Simulation summary

Neutral V_Sb in Mn2Na3SbO6 (C2/m, #12) (48-atom cell, from the pure elements) was studied in GGA-PBEsol (remark: doubtful: two programs disagree under PBEsol), where its defect formation energy equals 0.25 eV.
Within GGA-PBEsol, Nb substituting for Zr in hexagonal ZrP (P63/mmc) (1 in 16) is found to have an electronic DOS in a window of about ±0.4 eV centered on the Fermi energy of 0.303 states/eV per atom.
Within vdW-DF-C09, AlIrLu(10-10) (P-62m, #189) (12.0 Å film) is found to have an electronic DOS in a window of about ±0.2 eV centered on the Fermi energy of 0.709 states/eV per atom.
Ce_Nb in layered lithium niobite (1 in 8) was studied in GGA-PBEsol, where its unit-cell edge length a equals 2.948 angstrom, its unit cell dimension c equals 10.41 angstrom, its mean distance between the dopant and its 6 nearest neighbours equals 2.272 angstrom and its ΔV/V (per-atom volumes) equals 4.220 %.
GaCo3Sc2(10-10) (P63/mmc, #194) (12.9 Å film) was studied in HISS, where its electron work function equals 3.40 eV.
Within r²SCAN, Hf2CoRh (P4/mmm) is found to have a V/N of 16.2 Å3/atom.
Within SG4, AgLa3Mg2 (P4/mmm, #123) is found to have an electronic DOS in a window of about ±0.2 eV centered on the Fermi energy of 1.028 states/eV per atom.
Within LDA, Cs3BAs2 (C2/c, #15) is found to have a computed minimum vertical band gap of 1.428 eV.